Simulation summary

Compound  Symmetry  System  Method  Remark  Result  measured
In₂MoO₆  P4₂/mnm  -  HSE  -  net magnetization 0.00 μ_B/atom  -
Ru  Fm-3m  -  r²SCAN  -  density 12.38 g/cc; energy relative to competing phases 124 meV atom⁻¹; cohesive energy per atom 6.17 eV/atom; density of states at the Fermi level 1.05 per eV per atom  Ru (hcp, P63/mmc): density 12.3 g/cm³ (300 K), cohesive energy 642.7 kJ/mol, or 6.661 eV per atom (sublimation enthalpy at 298 K)
CsAlSe₂  C2/c  -  G0W0 from r2SCAN (with r2SCAN's spin-orbit coupling added)  -  calculated minimum direct band gap (G0W0+SOC) 4.85 eV; lowest direct bandgap relative to the fundamental bandgap (one-shot GW with spin-orbit interaction) 0.01 eV  -
Ti3Nb2Mo  P21/m  -  r²SCAN  -  calculated band gap 0.00 eV  -
BaCdSb₂  Pnma  (401)-oriented surface  r2SCAN+rVV10  -  surface energy per unit area 0.59 J/m2  -
pyrochlore Lu2Ti2O7  Fd-3m  (111) surface  r²SCAN  -  surface energy per unit area 1.30 J/m2  -
TiNi6Ge  P4/mmm  -  r²SCAN  -  density 8.76 g/cc; energy relative to competing phases 2 meV atom⁻¹; cohesive energy per atom 4.91 eV/atom; density of states at the Fermi level 0.33 per eV per atom  -
Pb₂P₃O₁₀  Cm  -  r²SCAN  -  V/N 13.3 Å³/atom  -
MoIn₃Al₈Sb₁₂  P1  (11-1)-oriented surface  r²SCAN  -  surface energy per unit area 0.61 J/m2  -
Ba₁₇PbCr₁₂S₃₆  C2  (201)-oriented surface  r²SCAN  may be polar  surface energy per unit area 0.67 J/m2  -
Hf₃TaO  Pm-3m  (100)-oriented surface  r²SCAN  -  surface energy per unit area 1.95 J/m2  -
CsCl-type RuSi  Pm-3m  -  GGA-PBEsol  -  ΔHf -0.72 eV/atom  RuSi (phase not stated): formation enthalpy -67 kJ/mol (298 K)